EAM (force field) gives Cu6Pt3Ni2Co [C2/m, monoclinic] a Voigt–Reuss–Hill shear modulus of 49.57 GPa, a VRH Young's modulus of 134.3 GPa, a highest Γ-point phonon frequency of the simulation cell of 283.4 cm⁻¹, an energy relative to the composition-weighted average of CoPtCu2 and NiPtCu2 in their R-3m forms of 0.115 meV per atom, a ν_VRH of 0.355 and a polycrystalline longitudinal sound velocity of 4.109 km/s.

MACE-MPA-0 (machine-learned potential) predicts that PbGe4Si [P3m1] has a Voigt–Reuss–Hill shear modulus of 25.20 GPa, a VRH Young's modulus of 65.96 GPa, a C11 of 93.70 GPa, a C12 of 39.38 GPa, a C13 of 36.74 GPa and a C33 of 105.1 GPa.

SevenNet-l3i5 (machine-learned potential) predicts that BiYb2Te [R-3m, rhombohedral] has a Voigt–Reuss–Hill shear modulus of 9.08 GPa, a VRH Young's modulus of 24.90 GPa, a C11 of 37.76 GPa, a C12 of 22.21 GPa, a C13 of 34.13 GPa and a C33 of 59.69 GPa.

PET-MAD-S 1.6 (machine-learned potential) gives ZnZr2Ti [P4/mmm] a Voigt–Reuss–Hill shear modulus of 25.21 GPa, a VRH Young's modulus of 69.37 GPa, a C11 of 125.5 GPa, a C12 of 66.40 GPa, a C13 of 90.24 GPa and a C33 of 96.09 GPa.

MACE-MPA-0 (machine-learned potential) predicts that NbHf2TiC2 [Pm, monoclinic] has a Voigt–Reuss–Hill shear modulus of 64.14 GPa, a VRH Young's modulus of 169.3 GPa, a ν_VRH of 0.320, a polycrystalline longitudinal sound velocity of 5.023 km/s, a polycrystalline transverse sound velocity of 2.586 km/s and a Debye temperature (elastic) of 349.2 K.

PET-OMAD-S (machine-learned potential) predicts that Y2BiSbO8 [Cmmm] has a Voigt–Reuss–Hill shear modulus of 50.73 GPa, a VRH Young's modulus of 136.5 GPa, a ν_VRH of 0.346, a polycrystalline longitudinal sound velocity of 5.806 km/s, a polycrystalline transverse sound velocity of 2.820 km/s and a Debye temperature (elastic) of 393.2 K.

DFT (PBEsol) predicts that CdMgF4 [I4_1md, tetragonal] has a Voigt–Reuss–Hill shear modulus of 24.34 GPa, a VRH Young's modulus of 66.87 GPa, a highest Γ-point phonon frequency of the simulation cell of 501.3 cm⁻¹, an energy relative to the composition-weighted average of MgF2 and CdF2 in their P42/mnm forms of 24.28 meV per atom, a ν_VRH of 0.374 and a polycrystalline longitudinal sound velocity of 5.172 km/s.

rigid-ion Morse (force field) gives Sr5BaO6 [P-62m, hexagonal] a Voigt–Reuss–Hill shear modulus of 35.19 GPa, a VRH Young's modulus of 90.22 GPa, a highest Γ-point phonon frequency of the simulation cell of 515.7 cm⁻¹, an energy relative to the composition-weighted average of BaO and SrO in their P63/mmc forms of 9.274 meV per atom, a ν_VRH of 0.282 and a polycrystalline longitudinal sound velocity of 4.707 km/s.

DFT (PBEsol) predicts that V2RbCsN4 [F-43m, cubic] has a Voigt–Reuss–Hill shear modulus of 41.03 GPa, a VRH Young's modulus of 109.7 GPa, a highest Γ-point phonon frequency of the simulation cell of 1053 cm⁻¹, a ν_VRH of 0.337, a polycrystalline longitudinal sound velocity of 6.135 km/s and a polycrystalline transverse sound velocity of 3.041 km/s.

PET-OMAD-S (machine-learned potential) gives Mg3HfZr5N3 [Cm] a Voigt–Reuss–Hill shear modulus of 56.96 GPa, a VRH Young's modulus of 142.3 GPa, a highest Γ-point phonon frequency of the simulation cell of 523.7 cm⁻¹, a ν_VRH of 0.249, a polycrystalline longitudinal sound velocity of 5.339 km/s and a polycrystalline transverse sound velocity of 3.086 km/s.

MACE-MPA-0 (machine-learned potential) gives GaAlZn3CdNa2Se8 [P1, triclinic] a Voigt–Reuss–Hill shear modulus of 14.24 GPa, a VRH Young's modulus of 38.29 GPa, a ν_VRH of 0.344, a polycrystalline longitudinal sound velocity of 3.752 km/s, a polycrystalline transverse sound velocity of 1.828 km/s and a Debye temperature (elastic) of 205.4 K.

SevenNet-l3i5 (machine-learned potential) predicts that Mn2Sr2OSe2F2 [I4/mmm, tetragonal] has a Voigt–Reuss–Hill shear modulus of 27.29 GPa, a VRH Young's modulus of 71.72 GPa, a ν_VRH of 0.314, a polycrystalline longitudinal sound velocity of 4.562 km/s, a polycrystalline transverse sound velocity of 2.376 km/s and a Debye temperature (elastic) of 296.8 K.

MACE-MPA-0 (machine-learned potential) gives Mg4ZnHgO6 [C2/m] a Voigt–Reuss–Hill shear modulus of 61.73 GPa, a VRH Young's modulus of 161.2 GPa, a highest Γ-point phonon frequency of the simulation cell of 537.8 cm⁻¹, a ν_VRH of 0.306, a polycrystalline longitudinal sound velocity of 6.080 km/s and a polycrystalline transverse sound velocity of 3.217 km/s.

PET-MAD-S 1.6 (machine-learned potential) predicts that Hf2LiGa [Fm-3m] has a Voigt–Reuss–Hill shear modulus of 17.66 GPa, a VRH Young's modulus of 49.60 GPa, a C11 of 91.35 GPa, a C12 of 84.35 GPa, a C44 of 43.53 GPa and a ν_VRH of 0.405.

MACE-MPA-0 (machine-learned potential) predicts that AgZnY6 [I4/mmm, tetragonal] has a Voigt–Reuss–Hill shear modulus of 23.12 GPa, a VRH Young's modulus of 59.03 GPa, a highest Γ-point phonon frequency of the simulation cell of 126.1 cm⁻¹, an energy relative to the composition-weighted average of Y3Zn and Y3Ag in their P4/mmm forms of 7.512 meV per atom, a ν_VRH of 0.277 and a polycrystalline longitudinal sound velocity of 3.799 km/s.

DFT (PBEsol) predicts that PbTe3 [P4/mmm, tetragonal] has a Voigt–Reuss–Hill shear modulus of 14.82 GPa, a VRH Young's modulus of 40.45 GPa, a C11 of 91.62 GPa, a C12 of 67.83 GPa, a C13 of 2.84 GPa and a C33 of 122.0 GPa.

PET-OMAD-S (machine-learned potential) gives In4Au3 [Cmmm, orthorhombic] (remark: doubtful: it relaxed to a cell whose proportions differ from the given one's by over 8%) a Voigt–Reuss–Hill shear modulus of 8.95 GPa, a VRH Young's modulus of 25.60 GPa, a ν_VRH of 0.430, a polycrystalline longitudinal sound velocity of 2.554 km/s, a polycrystalline transverse sound velocity of 0.895 km/s and a Debye temperature (elastic) of 107.6 K.

DFT (PBEsol) predicts that CuBa2LiP2 [P-6m2, hexagonal] has a Voigt–Reuss–Hill shear modulus of 35.49 GPa, a VRH Young's modulus of 87.16 GPa, a C11 of 104.1 GPa, a C12 of 28.06 GPa and a C13 of 31.85 GPa.

PET-OMAD-S (machine-learned potential) gives NbMo [Cmmm] a Voigt–Reuss–Hill shear modulus of 58.84 GPa, a VRH Young's modulus of 160.9 GPa, a ΔE relative to the CsCl-type structure of 46.89 meV per atom, a ν_VRH of 0.367, a polycrystalline longitudinal sound velocity of 5.404 km/s and a polycrystalline transverse sound velocity of 2.474 km/s.

MACE-MPA-0 (machine-learned potential) predicts that Ti6Ge2Si [P-62m, hexagonal] has a Voigt–Reuss–Hill shear modulus of 80.23 GPa, a VRH Young's modulus of 204.6 GPa, a C11 of 265.2 GPa, a C12 of 110.3 GPa, a C13 of 112.3 GPa and a C33 of 184.6 GPa.

PET-OMAD-S (machine-learned potential) predicts that In3ZnAsTe4 [P1, triclinic] has a Voigt–Reuss–Hill shear modulus of 17.70 GPa, a VRH Young's modulus of 44.46 GPa, a ν_VRH of 0.256, a polycrystalline longitudinal sound velocity of 3.050 km/s, a polycrystalline transverse sound velocity of 1.746 km/s and a Debye temperature (elastic) of 182.6 K.

DFT (PBEsol) gives Zn2PbSnSeTe3 [Pm, monoclinic] a Voigt–Reuss–Hill shear modulus of 16.38 GPa, a VRH Young's modulus of 43.04 GPa, a ν_VRH of 0.314, a polycrystalline longitudinal sound velocity of 3.080 km/s, a polycrystalline transverse sound velocity of 1.605 km/s and a Debye temperature (elastic) of 172.1 K.

GFN1-xTB (tight binding) predicts that Al3P2As [C222] has a Voigt–Reuss–Hill shear modulus of 35.14 GPa, a VRH Young's modulus of 90.18 GPa, a ν_VRH of 0.283, a Vickers hardness (empirical model) of 5.307 GPa, a polycrystalline longitudinal sound velocity of 6.426 km/s and a polycrystalline transverse sound velocity of 3.535 km/s.

PET-OMat-S (machine-learned potential) predicts that NbHfSi2As2 [P4mm, tetragonal] has a Voigt–Reuss–Hill shear modulus of 78.76 GPa, a VRH Young's modulus of 196.8 GPa, a C11 of 227.3 GPa, a C12 of 80.23 GPa, a C13 of 81.73 GPa and a C33 of 235.9 GPa.